DFT results

| crystal | symmetry | system | method | result |
|---|---|---|---|---|
| Ta6ReAu | #200 | (110) slab | DFT (r2SCAN) | E_surf 3.11 J m-2 |
| CaMgTe2 | #122 | - | hybrid DFT (HSE06) | V/N 38.8 Å^3/atom |